Simulation summary

1. triclinic Cs3Li4O8RbSi2 in #1: r²SCAN density 4.175 g/cm³, mean distance to the nearest neighbour 1.994 Å, lattice constant a 5.549 Å, lattice constant b 5.756 Å, lattice constant c 9.026 Å, mean distance from Rb to its 5 nearest neighbours 2.973 Å
2. Zr3AlS in Cmcm, Pb substituting for Zr (15-fold site), 1 in 18: r2SCAN+SOC (remark: doubtful: it includes the strain energy of another functional's geometry) substitution energy 2.21 eV